crystal  space group  functional  G_H [GPa]  isotropic Young's modulus in the Voigt–Reuss–Hill (VRH) scheme [GPa]  C11 [GPa]  C12 [GPa]  C13 [GPa]  C33 [GPa]
Nb2PbBaO6  P4/mmm, #123  MACE-MPA-0 (machine-learned potential)  56.62  152.6  285.8  110.2  114.4  257.8